DFT results

According to PBEsol, MgZnO2 [R3m] has a calculated electronic band gap of 1.41 eV. In the lab, Mg0.5Zn0.5O (alloy) shows a band gap of 4.5 eV (film, metastable solid solution).

At the r²SCAN level, Mn₂Co₂N [Cmmm] shows a DOS near EF (about ±0.4 eV) of 0.568 states/eV per atom, a spin polarization around the Fermi energy of -10.55 % and a max. atomic spin moment ms of 2.514 μB.

At the LDA level, SiGe3N4O2 [P1] (remark: doubtful: it includes the strain energy of another functional's geometry) shows a mixing energy relative to Si₂N₂O and Ge₂N₂O in the Cmc21 structure of 1.775 meV per atom.

According to PBEsol, a neutral antimony monovacancy in Mg₆GaSb [Pmm2] (32-atom cell, from the pure elements) has a formation energy of 1.30 eV.

At the r²SCAN level, the (1 0 0) surface of Ba₃Ge₂ [P4₃2₁2] (12.5 Å film) shows a calculated electronic band gap of 0.00 eV.

At the r²SCAN level, an indium dopant on a tin site in AgCu₂Sn [P6̄m2] (1 in 8) shows a DOS near EF (about ±0.4 eV) of 0.388 states/eV per atom.

According to PBEsol, ordered Al₀.₅In₀.₂₅Ga₀.₂₅As₀.₅Sb₀.₅ [Pmm2] has a VRH shear modulus G of 30.55 GPa, an E_Hill of 77.83 GPa, a highest Γ-point phonon frequency of the simulation cell of 331.9 1/cm, a mixing energy relative to In₃GaAs₂Sb₂ and Al₃GaAs₂Sb₂ in the Pmm2 structure of 4.677 meV per atom, a Poisson's ratio (Voigt–Reuss–Hill average) of 0.274 and a Vickers hardness (empirical model) of 4.613 GPa.

According to vdW-DF-C09, neutral antisite nickel on the tantalum sublattice in TiTaNi₄ [F4̄3m] (24-atom cell) has a DOS near EF (about ±0.4 eV) of 1.123 states/eV per atom, a net spin magnetisation per cell of 0.018 μB and a max. atomic spin moment ms of 0.003 μB.